Computed values

Nb$_3$SI$_6$Br (P3m1) by r²SCAN+rVV10 shifted to the HSE06 gap => calculated offset of the absorption onset above the band gap 0.10 eV, direct absorption edge (α = 10 μm⁻¹) 1.61 eV, α$_{direct}$ at λ = 589 nm 6.9 per μm, photovoltaic efficiency limit of a 0.5 μm film from direct optical transitions 30.9 %
MoO(PO$_4$) (Cc) by r²SCAN+U => stiffness matrix element C$_{11}$ 250 GPa, stiffness matrix element C$_{12}$ 38.1 GPa, stiffness matrix element C$_{13}$ 80.6 GPa, stiffness matrix element C$_{22}$ 69.5 GPa, stiffness matrix element C$_{23}$ 15.9 GPa, stiffness matrix element C$_{33}$ 124 GPa
CuMoO4 (P-1) by r²SCAN+U => largest on-site spin moment (sphere-integrated) 0.70 Bohr magnetons
TaFeNiRh (Pmmm) by r2SCAN meta-GGA => imaginary part of the dielectric constant due to interband transitions at 0.5 eV 32, imaginary part of the dielectric constant due to interband transitions at 0.75 eV 29, imaginary part of the dielectric constant due to interband transitions at 1 eV 24, imaginary part of the dielectric constant due to interband transitions at 1.25 eV 26, imaginary part of the dielectric constant due to interband transitions at 1.5 eV 32, imaginary part of the dielectric constant due to interband transitions at 2 eV 40